{"compound": "gas-phase abstraction Ni(tmeda)Cl2 + OH → Ni(CH3N(CH3)CH2CHN(CH3)CH3)Cl2 + H2O", "system": "tmeda: tetramethylethylenediamine", "method": "ωB97X-D3(BJ)", "remark": "spin-contaminated", "charge on Ni in the first product from Hirshfeld population analysis [e]": 0.19}